Calculated properties

cesium cobalt fluoride (Cs₃Co₂F₉) (#15) | r²SCAN+U | density ρ 4.52 g/cm³ | energy above the lowest-energy combination of other phases 10 meV per atom
scandium nickel silicide (Sc₆Ni₂Si) (#71) | PBEsol | cell volume per atom 18.7 A^3/atom
Sr₂Ga₃ intermetallic (#63) | r2SCAN | cell volume per atom 27.9 A^3/atom
calcium aluminum vanadium oxide (Ca₂AlVO₅) (#46), (011) face | r2SCAN | surface energy γ 1.46 J/m^2
Na₂AuBi₂ intermetallic (#12) | r2SCAN | density ρ 7.75 g/cm³ | energy above the lowest-energy combination of other phases 30 meV per atom | E_coh 2.35 eV atom⁻¹ | N(E_F) 0.33 per eV per atom
HoVB4 (Pbam), (211) surface | r2SCAN | vacuum work function 3.98 eV
ZnMgSi₂P₄ (#82) | AMSET (on r²SCAN's bands) | electron mobility μ_n in the solar cell 470.1 cm²/(V s) | hole mobility (μ_h) of the cell's absorber 226.5 cm²/(V s)
MnPt₃Cu₄ intermetallic (#71) | r2SCAN (remark: the magnetic order is undecided) | net spin moment 0.00 Bohr magnetons per atom
rock-salt YAs (Fm-3m) | r2SCAN | net spin moment 0.00 Bohr magnetons per atom
Sc₃Sn intermetallic (#194), (202̄1) face | r2SCAN | vacuum work function 3.52 eV
GeSi₇ (#215) | r2SCAN | density ρ 2.74 g/cm³ | energy above the lowest-energy combination of other phases 4 meV per atom | E_coh 4.57 eV atom⁻¹
Re2Be (I4/mcm) | revTPSS | ΔE_f -0.26 eV atom⁻¹